bare α-quartz SiO2(0001), closed by siloxane bridges, etch step (*O)SiF3 + HCl(g) → *OH + SiClF3(g) (HCl breaking the last Si-O back bond; once the site has reacted with 3 HF), 1.44 nm² cell by transition-state theory on HSE06-D3(BJ)//r²SCAN+rVV10 (remark: r2SCAN+rVV10 missed its lab check on barriers) => decadic logarithm of the barrier-crossing frequency per vacant site in s⁻¹ from the gas at 1 Torr and 25 °C -17.2, decadic logarithm of the barrier-crossing frequency per vacant site in s⁻¹ from the gas at 1 Torr and 250 °C -8.9, decadic logarithm of the barrier-crossing frequency per vacant site in s⁻¹ from the gas at 1 Torr and 600 °C -4.4, log10 of the forward rate constant (s⁻¹) at 25 °C, starting from the adsorbed reactant -12.0, log10 of the forward rate constant (s⁻¹) at 250 °C, starting from the adsorbed reactant -2.3